Compound	Symmetry	System	Theory	Remark	Result	expt.
Ni₂AuPb	Fm-3m, #225	-	PBEsol+DMFT	-	calculated E_g 0.00 eV	-
HfZrN₂Se	C2/m, #12	-	PBEsol	-	electron effective mass m* 0.41 m0	-
Ag2Ga2STe3	C2	-	PBEsol	-	E_form -0.28 eV per atom	-
CuPO4	I-4	-	PBEsol	without LO-TO splitting	highest phonon wavenumber at q = 0 (without LO–TO splitting) 955 1/cm	-
ordered Sn₀.₂₅Ge₀.₇₅	R-3m, #166	uniaxial [11-20] strain of +1%	HSE12	-	average volume per atom 25.8 A^3/atom	-
BaSr₃Mg₂Sb₂As₂	Cm, #8	-	r2SCAN	doubtful: two programs disagree under PBEsol	electron effective mass m* 0.38 m0	-
RaPbSO₆	P312, #149	-	PBEsol	-	average volume per atom 15.1 A^3/atom	-
BaCu₃In	I4mm, #107	-	HSE06	-	calculated E_g 0.00 eV	-
1T-HfSe2	P-3m1	-	mBEEF	-	calculated E_g 0.85 eV	band gap = 1.1 eV
NbB₄	Immm, #71	-	PBEsol	-	Debye temperature from elastic constants 1001 K	-
B2PAs	I-42d	-4.5% uniaxial strain along [110]	GFN1-xTB (tight binding)	-	strain energy E_s 28.05 meV/atom; uniaxial stress (tension positive) -16.61 GPa	-
Na₅LiCl₃Br₃	P1, #1	-	r2SCAN	-	average volume per atom 30.2 A^3/atom	-
PdAu2In4	R-3m	-	AM05	-	electronic DOS in a window of about ±0.2 eV centered on the Fermi energy 0.379 states/eV per atom	-
RbHgAlF₆	P312, #149	-	HSE06	-	calculated E_g 5.27 eV	-
AuAlSSe	I2₁2₁2₁, #24	-	r2SCAN	-	E_form -0.65 eV per atom	-
ordered In₂Se₂.₅S₀.₅	Pm, #6	-	r2SCAN	-	average volume per atom 27.1 A^3/atom	-
MgSc₂GeO₆	P-3m1, #164	-1.6% (0001) biaxial strain	r2SCAN	-	strain perpendicular to the (0001) plane 3.117 %	-
Rb₂MgCl₂Br₂	I4/mmm, #139	-	SCAN+rVV10	-	calculated smallest direct gap 5.232 eV	-
NiSn₄	Fmmm, #69	-	optB86b-vdW	doubtful: it includes the strain energy of another functional's geometry	E_form -0.10 eV per atom	-
Ra₂ZrSnO₆	Fm-3m, #225	-	PET-MAD-S 1.6 (machine-learned potential)	-	Voigt–Reuss–Hill shear modulus 88.51 GPa; Hill Young's modulus E_H 220.1 GPa; elastic tensor component C11 265.8 GPa; elastic tensor component C12 81.35 GPa; elastic tensor component C44 86.14 GPa; Voigt-Reuss-Hill Poisson ratio ν_VRH 0.243	-
Zr3Ag2PdAl3	P-62m	-	OFR2	-	E_form -0.47 eV per atom	-
AlB₂N₃	I-4m2, #119	under an applied pressure of 1.5 GPa	r2SCAN	-	average volume per atom 7.3 A^3/atom	-
Ag₂ZnCl₄	I-4, #82	-	PET-OMAD-S (machine-learned potential)	-	bulk modulus B_0 13 GPa	-
NbWRu₆Si₄	I4/mmm, #139	-	rev-vdW-DF2	-	average volume per atom 13.4 A^3/atom	-
Cu₂SiSe₃	Cmc2₁, #36	-	r2SCAN	-	lowest zone-center optical phonon frequency (negative if imaginary) 51.01 1/cm; directionally averaged lattice thermal conductivity κ_L at 300 K 4.151 W/m·K; isotopically pure lattice thermal conductivity κ_pure at 300 K, averaged over x, y and z 4.202 W/m·K	-
ordered PtSe₁.₇₅S₀.₂₅	P3m1, #156	-	r2SCAN+D3(BJ)	-	average volume per atom 20.8 A^3/atom	-
Rb2Mg2AsSb	P4mm	-	HSE06	-	calculated E_g 1.70 eV	-
ordered Ga₀.₆Al₀.₄Sb	R3m, #160	-	PBEsol	-	average volume per atom 28.8 A^3/atom	-
CsNaSe	P4/nmm, #129	-	PBEsol+D3(BJ)	-	calculated E_g 1.99 eV	-
BaCuGe	P6₃/mmc, #194	-	LDA	-	electronic DOS in a window of about ±0.2 eV centered on the Fermi energy 0.705 states/eV per atom	-
spinel magnesium orthogermanate	-	uniaxial [001] strain of -3%	HSE06	-	lowest zone-center optical phonon frequency (negative if imaginary) 198.2 1/cm	-
SnGe3C4	Amm2	-	PBEsol	-	average volume per atom 13.5 A^3/atom	-